DFT results

With r²SCAN+rVV10, we obtain for a surface Ti atom (bonded to 5 O, and to F of the adsorbate; 0.6 Å below the adsorbate-free surface's top heavy atom) beside reacted ClF3 (split into ClF2 (on O) and F (on Ti)) on bare anatase TiO2(101) (coverage 0.86 per nm²) (remark: other products may be lower) a shortest Ti-O bond distance of 1.93 angstrom, a longest Ti–O bond of 2.03 angstrom and a Ti–F(ads) bond length of 1.83 angstrom.